PBE0-D3(BJ) on r2SCAN+rVV10 geometries gives the reaction Si-C + HBr → Si-Br + H-C of one molecule with one Si-C bond in amorphous Si40C44H60 (SiC:H, [H] = 42 at.%) (one reaction site selected for a low transition state, bond length 1.9 Å, 4 C on the attacked Si, 4 Si on the leaving C, angles to that bond at C of 84°, 104° and 136°) (remark: the glass is a bond-switching model) a calculated gap of the cell at Γ (before the molecule comes) of 4.57 eV and a calculated gap of the cell at Γ (in the product) of 4.49 eV.
PBE0-D3(BJ) on r2SCAN+rVV10 geometries gives the reaction Zn-O + H2O → Zn-OH + H-O of one molecule with one Zn-O bond in amorphous ZnSnO3 (at one 2.06 Å bond picked as typical, with the attacked Zn bonded to 5 O, and the leaving O to 2 Sn and 2 Zn at angles of 104°, 109° and 110° to the bond) (remark: a learned potential made the glass) a calculated gap of the cell at Γ (before the molecule comes) of 3.16 eV, a calculated gap of the cell at Γ (with the molecule beside it, before it reacts) of 2.82 eV and a calculated gap of the cell at Γ (in the product) of 2.88 eV.